{"formula": "HfO2", "sg": "Pca21", "case": "C on O's site next to Zr on Hf's site, charge -1, spin 1/2, on the O site with 4 Hf at a mean 2.18 Å, about C1 symmetry, nucleus: Hf with 6 O at 2.08 to 2.31 Å and 1 C at 2.22 Å, 2.22 Å from the atom with the most spin", "xc": "PBEsol on HSE06 geometries", "remark": "this charge is never the stable one; the electron may be partly the host's own; the isotropic part lacks core polarization", "¹⁷⁷Hf Fermi contact hyperfine interaction [MHz]": 62.0, "¹⁷⁷Hf anisotropic hyperfine parameter b (A∥ = a + 2b) [MHz]": 10.9}